Ge on Hf's site near the interface of monoclinic HfO2(001) on amorphous SiO2, site bonded to 7 O atoms, 0.5 Å on the monoclinic HfO2 side of interface 2 by TASK (remark: one site in one model; involves a charge at which the stack's own anions bond to each other; the same calculation in HSE06 missed its lab check) → height of the +2/0 charge-state transition level above the valence band maximum of monoclinic HfO2 0.35 eV